Calculated properties

At the r2SCAN+U level, Li2V2P6O18·14H2O (P1) shows a bulk modulus of 30 GPa.
According to r2SCAN+rVV10, Bi1 Cd1 Na1 (F-43m) has a shear modulus of 17 GPa and a Young's modulus of 44 GPa.